First-principles data

Task: estimate the r²SCAN result for the (010) surface of Ca3Zn3Ga2 [Cmcm].
Answer: WF 2.65 eV

Task: estimate the r²SCAN result for FeNi$_2$ (110) [Immm, orthorhombic].
Answer: WF 4.98 eV

Task: estimate the r²SCAN result for the (331) surface of Zr2TiAl [Fm-3m].
Answer: WF 3.60 eV

Task: estimate the r²SCAN result for the (131) surface of W2B3 [Cmcm].
Answer: WF 4.80 eV

Q: What does r²SCAN give for hcp Hf (11$\bar{2}$2) [P6$_3$/mmc, hexagonal]?
A: The WF is 3.67 eV.
Experiment gives Hf (P63/mmc) a work function of 3.9 eV (commercially pure, 0.2-3% Zr).

Q: What does r²SCAN give for DyNb$_2$Ga$_4$ (101) [I4/mmm, tetragonal]?
A: The WF is 4.52 eV.

Task: estimate the r²SCAN result for ZrRhSi (101) [Pnma, orthorhombic].
Answer: WF 3.57 eV

Task: estimate the r²SCAN result for Ba$_2$Pd$_3$ (010) [Cmce, orthorhombic].
Answer: WF 2.28 eV